Mo3VS2Se6 (Pm), +2.4% biaxial strain in the (001) plane by rev-vdW-DF2 -> density of states within about 0.4 eV of the Fermi level 0.336 states/eV per atom, energy relative to the unstrained cell 13.97 meV/atom, mean in-plane stress, positive in tension 4.673 GPa
SnPbGe2 (Pmc21) by BEEF-vdW -> density of states within about 0.4 eV of the Fermi level 0.135 states/eV per atom
IrPb (Cmcm) by WC -> density of states within about 0.4 eV of the Fermi level 0.604 states/eV per atom
Hf4Fe4Cu2Rh2AlIn3 (Fmm2), +0.5% biaxial strain in the (001) plane by HSE06 -> density of states within about 0.4 eV of the Fermi level 0.257 states/eV per atom, spin polarisation near the Fermi level 10.81 %, largest spin moment on one atom 2.758 μB
Cr2HfTaC2N2 (C2/m) by HSE06 -> density of states within about 0.4 eV of the Fermi level 0.106 states/eV per atom, spin polarisation near the Fermi level -88.45 %, largest spin moment on one atom 2.566 μB
TaSn3S5Te3 (P3m1) by LDA -> density of states within about 0.4 eV of the Fermi level 0.578 states/eV per atom
WSn2 (Fddd) by PBEsol (remark: doubtful: the average over energy may be far from the value at the Fermi level itself, and can even change the other way) -> density of states within about 0.4 eV of the Fermi level 0.452 states/eV per atom
In4Al2N3As3 (P3m1), at 1.5 GPa by r2SCAN -> density of states within about 0.4 eV of the Fermi level 0.100 states/eV per atom
LaCoGe (P4/nmm), spins ferromagnetic by HISS -> density of states within about 0.4 eV of the Fermi level 0.369 states/eV per atom, spin polarisation near the Fermi level 9.44 %, largest spin moment on one atom 1.859 μB
V3Mn2ReCo3Pt3 (P-1) by LDA -> density of states within about 0.4 eV of the Fermi level 0.864 states/eV per atom, spin polarisation near the Fermi level -1.76 %, largest spin moment on one atom 1.895 μB
NiCo5Ge3 (P63/mcm) by r2SCAN -> density of states within about 0.4 eV of the Fermi level 0.781 states/eV per atom, spin polarisation near the Fermi level -13.40 %, largest spin moment on one atom 1.335 μB
Ti3Ag3Au (Cmcm), Cmcm order with 44% unlike pairs by r2SCAN -> density of states within about 0.4 eV of the Fermi level 0.501 states/eV per atom, spin polarisation near the Fermi level 6.31 %, largest spin moment on one atom 0.623 μB